Simulation summary

rVV10 gives a neutral missing Se atom in Sn2NbS4Se2 (C2/m) (calculated in a cell of 27 atoms) a density of states within about 0.4 eV of the Fermi level of 0.316 states/eV per atom.
SevenNet-0 (machine-learned potential) predicts that ilmenite-type ZnGeO3 (R-3) has an energy of formation of -1.59 eV/atom.